Calculated properties

With r2SCAN, we obtain for AuF₆HfRb₃ [P4/mbm] a calculated minimum direct band gap of 3.76 eV.
With HSE06, we obtain for NNaO [C2/m] a calculated minimum direct band gap of 3.77 eV.